| Crystal | Space group | Case | Functional | Calculated band-gap energy [eV] |
|---|---|---|---|---|
| Cu3AgZn2Si2Te8 | C2 | biaxially strained by -0.5% in the (010) plane | HSE06 | 1.02 |
| Zr4AlSiC2 | P-6m2 | - | r²SCAN | 0.00 |
| CaH4O2Br2 | C2/m | - | PBEsol | 4.79 |
| PtIn2GeO6 | R3 | uniaxially strained by +3.6% along [0001], zero transverse strain | HSE06 | 0.00 |
| intermetallic LuNiGa5 | P4/mmm | biaxially strained by +1.5% in the (001) plane | MS-B86bl | 0.00 |
| Ti2N2Se | P6_3/mmc | - | LDA | 0.00 |
| strontium magnesium oxide SrMgO4 | C2 | biaxially strained by +1.5% in the (100) plane | RS-DDH | 6.02 |
| C10HgMn2O10 | P-1 | - | HSE06 | 3.76 |